1. AuGa5Te8 (space group #111): SG4 formation energy per atom -0.2 eV/atom
2. (100) WMoC2 surface (space group #44), slab thickness = 4.3 Å: DFT-PBEsol electron work function 4.5 eV
3. (001) Mg3PdAu surface (space group #63), slab thickness = 9.4 Å: DFT (LDA) (remark: doubtful: it includes the strain energy of another functional's geometry) surface formation energy 1.2 J/m²
4. CuAl2Se3I (space group #8): DFT-r2SCAN unit-cell parameter a 13.19 Å, b lattice parameter 3.898 Å, c lattice constant 7.007 Å, angle β between the conventional lattice vectors a and c 99.28 degrees
5. In5N4P (space group R3m), (11-20) surface, 5.4 Å film: HSE12 ionization potential (IP) 5.6 eV
6. Co7Ge4 (space group P-6m2): DFT-PBEsol N(E) within ~0.4 eV of E_F 1.201 states/eV per atom, DOS spin polarization near E_F -26.36 %, highest spin magnetic moment among all atomic sites 1.006 μ_B
7. TaWSe2Te2 (space group P3m1): DFT-HSE06 N(E) within ~0.4 eV of E_F 0.331 states/eV per atom
8. scheelite calcium tungstate, Sr atom occupying a Ca lattice site, x_Sr = 12.5%: DFT-HSE06 calculated largest gap near E_F 5.628 eV, calculated E_LUMO − E_HOMO 5.628 eV
9. NiAs-type aluminum arsenide (space group #194), Ni atom occupying an Al lattice site, 1 in every 18 substituted: DFT-r2SCAN N(E) within ~0.4 eV of E_F 0.220 states/eV per atom
10. Cr4Ru (space group #87): OFR2 volume 12 Å³ per atom
11. (110) FeCo5 surface (space group #123), slab thickness = 3.5 Å: PBEsol+DMFT max. long-lived d moment (PM state) 2.604 μ_B, maximum equal-time d-shell moment 2.807 μ_B
12. Co6GaAl5 (space group #65), neutral Co-site vacancy (next to 6 Al and 2 Ga), 36 atoms/cell: r2SCAN-L (remark: doubtful: the average over energy may be far from the value at the Fermi level itself, and can even change the other way) N(E) within ~0.4 eV of E_F 0.431 states/eV per atom
13. Ru (ruthenium) (space group #166), neutral interstitial H atom, 36-site supercell, all Δμ = 0 relative to the elemental phases: r2SCAN+D3(BJ)-ATM+SOC (remark: doubtful: it includes the strain energy of another functional's geometry) formation energy 0.2 eV
14. Hf2Ti2VSe10 (space group #12), free-standing 2D crystal, number of layers: 1: HSEsol (remark: doubtful: this k-mesh is coarse for a metal) electron work function 6.0 eV
15. ZrNi4In (space group #216), Cd atom occupying an In lattice site, 1 in every 4 substituted: DFT (LDA) (remark: doubtful: it includes the strain energy of another functional's geometry) ΔE_sub 0.2 eV
16. CsKPt2O4 (space group Amm2), (010) surface, 12.7 Å film: DFT-HSE06 N(E) within ~0.2 eV of E_F 0.410 states/eV per atom
17. D019 Fe3Ga: DFT-HSE06 total spin moment m_s of the cell 50.45 μ_B, highest spin magnetic moment among all atomic sites 2.990 μ_B; vs expt.: Fe3Ga (Fm-3m): ordered moment = 2.18 μB (for Fe, 298 K, site D)
18. Ni2HfGe2 (space group #129): DFT (LDA) (remark: doubtful: it includes the strain energy of another functional's geometry) formation energy per atom -0.6 eV/atom
19. Ca3ZnN (space group #221), S atom occupying a N lattice site, 1 in every 8 substituted: DFT-r2SCAN unit-cell parameter a 4.933 Å, average bond length at the dopant site (6 nearest neighbors) 2.667 Å, per-atom volume change ΔV/V_0 4.016 %
20. Pd5Au2Ag (space group #55), neutral Pd-site vacancy (site 3 of 3), 32-site supercell, all Δμ = 0 relative to the elemental phases: DFT-PBEsol formation energy 1.3 eV
21. CaMg2Cu4, (100) surface slab, ca. 13 Å thick, in the ordered crystal's own setting, outermost Cu sites occupied by Li: DFT-r2SCAN electron work function 2.9 eV
22. WPd7 (space group #139), Cu atom occupying a Pd lattice site (next to 8 Pd and 4 W), x_Cu = 7.14%: DFT-r2SCAN N(E) within ~0.4 eV of E_F 0.791 states/eV per atom
23. (100) La2Pd2In surface (space group #127), slab thickness = 7.8 Å: DFT-PBEsol surface formation energy 1.3 J/m²
24. MgCdSTe (space group Pmm2), neutral S-on-Te antisite, 32-atom cell, from the pure elements: optB88-vdW (remark: doubtful: it includes the strain energy of another functional's geometry) formation energy -1.1 eV
25. ThCr2Si2-type SmCo2Si2: DFT-HSE06 calculated band gap E_g 0.0 eV
26. Pb2Bi2Se5 (space group #164): r2SCAN+rVV10 unit-cell parameter a 4.227 Å, c lattice constant 16.88 Å; vs expt.: a = 4.22, c = 16.42 Å (Pb2Bi2Se5 type)
27. MgIrGe (space group #129): MACE-MPA-0 (machine-learned potential) formation energy per atom -0.5 eV/atom
28. Na2TlPS4 (space group I-42m), (100) surface, 14.1 Å film: r2SCAN+rVV10 calculated band gap E_g 2.8 eV
29. Hg2Zn5S6Te (space group #160), neutral Zn-site vacancy (site 5 of 5), 42-site supercell, all Δμ = 0 relative to the elemental phases: DFT-r2SCAN (remark: doubtful) formation energy 2.0 eV
30. CsRb3Ba4As2Sb2 (space group #107): vdW-DF3-opt2 (remark: doubtful: it includes the strain energy of another functional's geometry) formation energy per atom -0.8 eV/atom
31. Y6PSe3S2 (space group C2/m), (010) surface, 11.8 Å film: PET-OMat-S (machine-learned potential) surface formation energy 0.8 J/m²
32. ScPd (space group Cmcm): DFT-HSE06 N(E) within ~0.2 eV of E_F 0.547 states/eV per atom, average band velocity magnitude at E_F 5.112 10⁵ m/s